[rev-vdW-DF2] the reaction Al(CH3)I2* → Al(CH3)I* + I* on Al/Cu-terminated θ-CuAl2(101) (remark: the saddle has no imaginary mode on a rigid slab; the saddle is mainly another motion than the bond's breaking): dTS(Al-I), breaking bond = 2.87 Å, q_ads(TS), net Bader charge = -0.15 e, ΔZPE‡ (forward) = 0.00 eV